Simulation summary

compound  case  functional  remark  result
the reaction SiOH* → OH* + Si* on Si-terminated Mo5Si3(110)  -  r2SCAN+rVV10//rev-vdW-DF2  not checked against measurements  Δ_rE for separately adsorbed species 0.38 eV
OH/H-terminated GaN(10-10) (one OH per surface Ga, one H per surface N)  etch step *NH + HBr(g) → Br (held as an anion, near the surface but with no covalent bond to it) + *NH-H (HBr splitting its H-Br bond), cell area 0.99 nm²  HSE06-D3(BJ)//r2SCAN+rVV10  not checked against measurements; other bonds change too  E_rxn (product minus isolated reactants) -1.19 eV
reaction SiCl* → Cl* + Si* on Si-terminated tetragonal MoSi2(112) precovered with 4.8 Si per nm²  supercell area of 1.24 nm²  optB88-vdW//rev-vdW-DF2  not checked against measurements; an adsorbed state may be short-lived  Δ_rE for separately adsorbed species -0.09 eV
dimer-reconstructed Si(100)-(2×1) surface with each dimer atom capped by one H  etch step F2(g) → 2 F (together on a further Si), with the surface's Si-Si and Si-H parted (the first reaction of F2 near the Si-Si dimer bond of (*Si)2(*SiH)SiF), 1.18 nm² supercell  RPBE//r2SCAN+rVV10  not checked against measurements; other bonds change too  energy change from the separated reactants to the product -6.56 eV